DFT results

Crystal	System	Functional	Remark	Dissolution energy relative to bulk Ca [eV]	Solution energy referenced to the isolated Ca atom [eV]
interstitial Ca in organosilicate glass (SiCOH) with a methyl-to-Si ratio of 1	charge state 0, averaged over the lowest-energy site in each cell	r2SCAN+rVV10 on r2SCAN geometries	not checked against measurements; the glass is a bond-switching model	-0.13	-2.37